Calculated properties

According to r²SCAN+rVV10, tricarbonyl(trimethylenemethane)ruthenium adsorbed on a full inhibitor layer of butanethiol (bound by BuSH + F* → C4H9S* + HF; 4.2 per nm²), less one molecule per cell, on amorphous HfO<sub>2</sub> bearing 6.7 fluorine atoms per square nanometer (1.19 nm² cell) (remark: one patch of a glass that a learned potential made; the slab has a lower form) has a shortest oxygen–hafnium distance, from the molecule to the surface of 3.16 Å, a height of the precursor Ru atom above the topmost heavy atom of the undisturbed layer of -0.8 Å and a Bader net charge of the adsorbate of -0.01 e.